## Hf0.5Zr0.5O2 (Pca2₁) doped with Ce at 12.5% of the cation sublattice, Hf14Zr14Ce4O64 SQS (one configuration), (111) film, in-plane strain 0% biaxial, single domain, long axis labelled 1, polarization axis labelled 3 with its sense taken from the fluorite parent
r2SCAN+rVV10 results
remark: not checked against measurements
piezoelectric constant e33: -1.57 C/m²
piezoelectric constant e31: -1.46 C/m²
piezoelectric constant e32: -1.52 C/m²
piezoelectric constant e15: -0.16 C/m²
piezoelectric constant e24: 0.69 C/m²

## GaN (wurtzite), Lu content 33.3% of cation sites, (0001) film, equibiaxial strain -1%, one SQS realization (Ga32Lu16N48), single polarization domain
r2SCAN results
remark: not checked against measurements
piezoelectric constant e33: 1.36 C/m²
piezoelectric constant e31: -0.57 C/m²
piezoelectric constant e15: -0.33 C/m²
piezoelectric constant e31,f of a clamped film: -1.25 C/m²

## polar orthorhombic (Pca21) Hf0.5Zr0.5O2 with uncompensated vacancies on 6.25% of the O sites, stress-free, one quasi-random Hf16Zr16O60 cell, single domain, axis 1 the long one and 3 along the polarization as counted from fluorite
HSE06 results
remark: not checked against measurements
piezoelectric constant e33: -1.88 C/m²
piezoelectric constant e31: -1.51 C/m²
piezoelectric constant e32: -1.46 C/m²
piezoelectric constant e15: -0.25 C/m²
piezoelectric constant e24: 0.59 C/m²

## wurtzite GaN with Mg on 25% of the cation sites and Sn on 25% of the cation sites, stress-free, one quasi-random Ga24Mg12Sn12N48 cell, single domain
LDA results
remark: not checked against measurements; the gap is narrow, which makes responses unsure
piezoelectric constant e33: 1.26 C/m²
piezoelectric constant e31: -0.57 C/m²
piezoelectric constant e15: -0.39 C/m²
piezoelectric constant e31,f of a clamped film: -0.98 C/m²

## (Zn, Hf)-codoped w-Al0.67Sc0.33N with Zn on 4.17% and Hf on 4.17% of cation sites, zero external stress, random alloy modelled by one Al28Sc16Hf2Zn2N48 SQS, no domain walls
r2SCAN+rVV10 results
remark: not checked against measurements
piezoelectric constant e33: 2.70 C/m²
piezoelectric constant e31: -0.74 C/m²
piezoelectric constant e15: -0.24 C/m²
piezoelectric constant e31,f of a clamped film: -2.66 C/m²

## wurtzite AlN with Er on 16.7% of the cation sites, stress-free, one quasi-random Al40Er8N48 cell, single domain
LDA results
remark: not checked against measurements
piezoelectric constant e33: 1.96 C/m²
piezoelectric constant e31: -0.77 C/m²
piezoelectric constant e15: -0.39 C/m²
piezoelectric constant e31,f of a clamped film: -1.66 C/m²

## (Na, Ga)-codoped w-ZnO with Na on 25% and Ga on 25% of cation sites, zero external stress, random alloy modelled by one Zn24Na12Ga12O48 SQS, no domain walls
r2SCAN results
remark: not checked against measurements; the gap is narrow, which makes responses unsure
piezoelectric constant e33: 1.19 C/m²
piezoelectric constant e31: -0.49 C/m²
piezoelectric constant e15: -0.40 C/m²
piezoelectric constant e31,f of a clamped film: -1.12 C/m²

## Zn0.67Mg0.33O in the wurtzite structure with 4.17% of its O atoms removed without charge compensation, zero external stress, random alloy modelled by one Zn32Mg16O46 SQS, no domain walls
r2SCAN results
remark: not checked against measurements
piezoelectric constant e33: 1.34 C/m²
piezoelectric constant e31: -0.55 C/m²
piezoelectric constant e15: -0.38 C/m²
piezoelectric constant e31,f of a clamped film: -1.27 C/m²

## wurtzite ZnO doped with Si (4.17% of cation sites), charge-compensated by cation vacancies (4.17% of cation sites), zero external stress, random alloy modelled by one Zn44Si2O48 SQS, no domain walls
r2SCAN+rVV10 results
remark: not checked against measurements
piezoelectric constant e33: 1.26 C/m²
piezoelectric constant e31: -0.65 C/m²
piezoelectric constant e15: -0.50 C/m²
piezoelectric constant e31,f of a clamped film: -1.27 C/m²

## (Be, Ti)-codoped w-GaN with Be on 4.17% and Ti on 4.17% of cation sites, zero external stress, random alloy modelled by one Ga44Be2Ti2N48 SQS, no domain walls
r2SCAN results
remark: not checked against measurements
piezoelectric constant e33: 0.70 C/m²
piezoelectric constant e31: -0.35 C/m²
piezoelectric constant e15: -0.23 C/m²
piezoelectric constant e31,f of a clamped film: -0.53 C/m²

## polar orthorhombic (Pca21) Hf0.5Zr0.5O2 with Ti on 9.38% of the cation sites, stress-free, one quasi-random Zr15Hf14Ti3O64 cell, single domain, axis 1 the long one and 3 along the polarization as counted from fluorite
r2SCAN+rVV10 results
remark: not checked against measurements
piezoelectric constant e33: -2.42 C/m²
piezoelectric constant e31: -3.63 C/m²
piezoelectric constant e32: -2.66 C/m²
piezoelectric constant e15: -0.53 C/m²
piezoelectric constant e24: 0.58 C/m²

## (Ca, Hf)-codoped w-AlN with Ca on 8.33% and Hf on 8.33% of cation sites, (0001) film, equibiaxial strain +2%, one SQS realization (Al40Ca4Hf4N48), single polarization domain
PBEsol results
remark: not checked against measurements
piezoelectric constant e33: 2.39 C/m²
piezoelectric constant e31: -0.60 C/m²
piezoelectric constant e15: -0.22 C/m²
piezoelectric constant e31,f of a clamped film: -1.83 C/m²

## wurtzite-type Al0.67Sc0.33N doped with silicon on 4.17% of the cation sites and carbon on 4.17% of the anion sites, zero external stress, random alloy modelled by one Al30Sc16Si2C2N46 SQS, no domain walls
r2SCAN results
remark: not checked against measurements
piezoelectric constant e33: 2.40 C/m²
piezoelectric constant e31: -0.72 C/m²
piezoelectric constant e15: -0.23 C/m²
piezoelectric constant e31,f of a clamped film: -2.10 C/m²

## Al0.83Sc0.17N (wurtzite), Y content 4.17% of cation sites, zero external stress, random alloy modelled by one Al38Sc8Y2N48 SQS, no domain walls
r2SCAN+rVV10 results
remark: not checked against measurements
piezoelectric constant e33: 1.96 C/m²
piezoelectric constant e31: -0.69 C/m²
piezoelectric constant e15: -0.32 C/m²
piezoelectric constant e31,f of a clamped film: -1.59 C/m²

## GaN (wurtzite), Gd content 33.3% of cation sites, (0001) film, equibiaxial strain -3%, one SQS realization (Ga32Gd16N48), single polarization domain
PBEsol results
remark: not checked against measurements
piezoelectric constant e33: 0.70 C/m²
piezoelectric constant e31: -0.77 C/m²
piezoelectric constant e15: -0.68 C/m²
piezoelectric constant e31,f of a clamped film: -1.09 C/m²

## (Sr, Si)-codoped w-GaN with Sr on 8.33% and Si on 8.33% of cation sites, zero external stress, random alloy modelled by one Ga40Sr4Si4N48 SQS, no domain walls
PBEsol results
remark: not checked against measurements
piezoelectric constant e33: 0.95 C/m²
piezoelectric constant e31: -0.32 C/m²
piezoelectric constant e15: -0.33 C/m²
piezoelectric constant e31,f of a clamped film: -0.63 C/m²

## wurtzite Al0.75Sc0.25N with Hf on 6.25% of the cation sites and compensating vacancies on 2.08% of the cation sites, (0001) film at +2% biaxial strain, one quasi-random Al32Sc12Hf3N48 cell, single domain
r2SCAN results
remark: not checked against measurements; functionals disagree widely
piezoelectric constant e33: 3.20 C/m²

## AlN (wurtzite), Lu content 8.33% of cation sites, (0001) film, equibiaxial strain -3%, one SQS realization (Al44Lu4N48), single polarization domain
LDA results
remark: not checked against measurements
piezoelectric constant e33: 1.17 C/m²
piezoelectric constant e31: -0.79 C/m²
piezoelectric constant e15: -0.58 C/m²
piezoelectric constant e31,f of a clamped film: -1.18 C/m²

## GaN (wurtzite), Gd content 50% of cation sites, zero external stress, random alloy modelled by one Ga24Gd24N48 SQS, no domain walls
r2SCAN+rVV10 results
remark: not checked against measurements
piezoelectric constant e33: 2.20 C/m²
piezoelectric constant e31: -0.67 C/m²
piezoelectric constant e15: -0.12 C/m²
piezoelectric constant e31,f of a clamped film: -2.14 C/m²

## indium-doped wurtzite AlN (16.7% of cation sites) with dopants filling consecutive basal planes in turn, single-domain configuration, supercell of Al40In8N48, σij = 0 for all components
r2SCAN results
remark: not checked against measurements
piezoelectric constant e33: 1.25 C/m²
piezoelectric constant e31: -0.54 C/m²
piezoelectric constant e15: -0.37 C/m²
piezoelectric constant e31,f of a clamped film: -0.89 C/m²

## polar orthorhombic (Pca21) Hf0.5Zr0.5O2 with Sn on 6.25% of the cation sites, (001) film at -2% biaxial strain, one quasi-random Hf15Zr15Sn2O64 cell, single domain, axis 1 the long one and 3 along the polarization as counted from fluorite
LDA results
remark: not checked against measurements
piezoelectric constant e33: -1.13 C/m²
piezoelectric constant e31: -0.87 C/m²
piezoelectric constant e32: -1.62 C/m²
piezoelectric constant e15: -0.04 C/m²
piezoelectric constant e24: 0.81 C/m²

## AlN (wurtzite), Y content 33.3% of cation sites, (0001) film, equibiaxial strain 0%, one SQS realization (Al32Y16N48), single polarization domain
r2SCAN results
remark: not checked against measurements
piezoelectric constant e33: 2.04 C/m²
piezoelectric constant e31: -0.80 C/m²
piezoelectric constant e15: -0.41 C/m²
piezoelectric constant e31,f of a clamped film: -1.87 C/m²

## polar orthorhombic (Pca21) ZrO2 with Ga on 6.25% of the cation sites and Ta on 6.25% of the cation sites, stress-free, one quasi-random Zr28Ga2Ta2O64 cell, single domain, axis 1 the long one and 3 along the polarization as counted from fluorite
r2SCAN+rVV10 results
remark: not checked against measurements
piezoelectric constant e33: -1.88 C/m²
piezoelectric constant e31: -2.45 C/m²
piezoelectric constant e32: -2.22 C/m²
piezoelectric constant e15: -0.36 C/m²
piezoelectric constant e24: 0.86 C/m²

## AlN (wurtzite), In content 8.33% of cation sites, (0001) film, equibiaxial strain +2%, one SQS realization (Al44In4N48), single polarization domain
r2SCAN results
remark: not checked against measurements
piezoelectric constant e33: 1.77 C/m²
piezoelectric constant e31: -0.46 C/m²
piezoelectric constant e15: -0.19 C/m²
piezoelectric constant e31,f of a clamped film: -1.02 C/m²

## wurtzite Al0.67Sc0.33N with 2.08% of the anions replaced by P, zero external stress, random alloy modelled by one Al32Sc16PN47 SQS, no domain walls
PBEsol results
remark: not checked against measurements
piezoelectric constant e33: 2.61 C/m²
piezoelectric constant e31: -0.73 C/m²
piezoelectric constant e15: -0.24 C/m²
piezoelectric constant e31,f of a clamped film: -2.47 C/m²

## polar o-ZrO2 co-doped with cation-site Sc (6.25%) and anion-site F (3.12%), fully relaxed (zero stress), one Zr30Sc2O62F2 SQS realization, single ferroelectric domain, Voigt axes 1 ∥ long lattice vector and 3 ∥ P counted from fluorite
PBEsol results
remark: not checked against measurements
piezoelectric constant e33: -1.42 C/m²
piezoelectric constant e31: -1.54 C/m²
piezoelectric constant e32: -1.73 C/m²
piezoelectric constant e15: -0.28 C/m²
piezoelectric constant e24: 0.70 C/m²

## calcium-doped ZrO2 in the polar Pca2_1 phase, Ca on 3.12% of cation sites with compensating V_O on 1.56% of O sites, Zr31CaO63 SQS (one configuration), (001) film, in-plane strain -3% biaxial, single domain, long axis labelled 1, polarization axis labelled 3 with its sense taken from the fluorite parent
LDA results
remark: not checked against measurements; functionals disagree widely
piezoelectric constant e33: -0.78 C/m²

## polar orthorhombic (Pca21) Hf0.5Zr0.5O2 with Nb on 6.25% of the cation sites and N on 3.12% of the anion sites, stress-free, one quasi-random Hf15Zr15Nb2O62N2 cell, single domain, axis 1 the long one and 3 along the polarization as counted from fluorite
HSE06 results
remark: not checked against measurements
piezoelectric constant e33: -1.43 C/m²
piezoelectric constant e31: -2.43 C/m²
piezoelectric constant e32: -1.87 C/m²
piezoelectric constant e15: -0.43 C/m²
piezoelectric constant e24: 0.69 C/m²

## (Li, Si)-codoped w-AlN with Li on 8.33% and Si on 16.7% of cation sites, zero external stress, random alloy modelled by one Al36Si8Li4N48 SQS, no domain walls
r2SCAN+rVV10 results
remark: not checked against measurements
piezoelectric constant e33: 1.39 C/m²
piezoelectric constant e31: -0.51 C/m²
piezoelectric constant e15: -0.29 C/m²
piezoelectric constant e31,f of a clamped film: -0.88 C/m²

## aluminum-doped ZrO2 in the polar Pca2_1 phase, Al on 6.25% of cation sites with compensating V_O on 1.56% of O sites, Zr30Al2O63 SQS (one configuration), (001) film, in-plane strain -1% biaxial, single domain, long axis labelled 1, polarization axis labelled 3 with its sense taken from the fluorite parent
PBEsol results
remark: not checked against measurements
piezoelectric constant e33: -1.01 C/m²
piezoelectric constant e31: -0.82 C/m²
piezoelectric constant e32: -1.83 C/m²
piezoelectric constant e15: -0.17 C/m²
piezoelectric constant e24: 1.09 C/m²

## Al0.83Sc0.17N (wurtzite), Gd content 4.17% of cation sites, zero external stress, random alloy modelled by one Al38Sc8Gd2N48 SQS, no domain walls
PBEsol results
remark: not checked against measurements
piezoelectric constant e33: 2.01 C/m²
piezoelectric constant e31: -0.70 C/m²
piezoelectric constant e15: -0.33 C/m²
piezoelectric constant e31,f of a clamped film: -1.68 C/m²

## Al0.67Sc0.33N (wurtzite), Gd content 4.17% of cation sites, zero external stress, random alloy modelled by one Al30Sc16Gd2N48 SQS, no domain walls
r2SCAN+rVV10 results
remark: not checked against measurements
piezoelectric constant e33: 2.58 C/m²
piezoelectric constant e31: -0.74 C/m²
piezoelectric constant e15: -0.26 C/m²
piezoelectric constant e31,f of a clamped film: -2.46 C/m²